First-principles data

Within DFT (r2SCAN), triclinic SnHf3O8 [P1] (element: O) is found to have an energy to create one oxygen vacancy on a crystal facet of 1.57 eV.

Within r²SCAN+U, monoclinic MnBaB2O5 [P21/c] is found to have an energy to create one oxygen vacancy on a crystal facet of 5.86 eV.